DFT results

amorphous Ta2O5 surface bearing 4.7 OH groups per nm², reaction Hf(NMe2)4 → Hf(NMe2)3* + NMe2* (Hf(NMe2)4 = tetrakis(dimethylamido)hafnium), 1.27 nm² cell; r2SCAN+rVV10 (remark: crowded by its periodic images; one patch of a glass that a learned potential made; the slab has a lower form); Bader charge of the reacting Ta atom at the transition state: 2.98 e; Bader charge of the reacting O atom at the transition state: -1.29 e; Bader charge of the reacting Hf atom at the transition state: 2.43 e; Bader charge of the reacting N atom at the transition state: -1.25 e
bare cubic TaN(100), distorted, reaction HfI4 → HfI3* + I*, 1.54 nm² cell; r2SCAN+rVV10 (remark: its electronic state is in doubt; the ideal slab's distortion is peculiar to this cell); Bader charge of the reacting Ta atom at the transition state: 1.65 e; Bader charge of the reacting Hf atom at the transition state: 1.54 e; Bader charge of the reacting I atom at the transition state: -0.57 e
α-cristobalite SiO2(101) with 4.9 single silanols per nm², reaction O-Ta(NMe2)4* + H → O-Ta(NMe2)3* + HNMe2 (ligand's removal by a hydrogen atom; following O-H* + Ta(NMe2)5 → O-Ta(NMe2)4* + HNMe2; the grafted Ta is bonded to one O of the surface), 1.63 nm² cell; r2SCAN+rVV10; Bader charge of the reacting Ta atom at the transition state: 2.57 e; Bader charge of the reacting N atom at the transition state: -1.02 e; Bader charge of the reacting H atom at the transition state: -0.11 e
β-Si3N4(0001) terminated with 6.0 NH2 and 6.0 NH groups per nm², reaction N-Ta(NMe2)4* + NH3 → N-Ta(NH2)(NMe2)3* + HNMe2 (co-reactant's ligand exchange; following N-H* + Ta(NMe2)5 → N-Ta(NMe2)4* + HNMe2; the grafted Ta is bonded to one NH of the surface), 1.50 nm² cell; r2SCAN+rVV10; Bader charge of the reacting Ta atom at the transition state: 2.73 e; Bader charge of the reacting H atom at the transition state: 0.49 e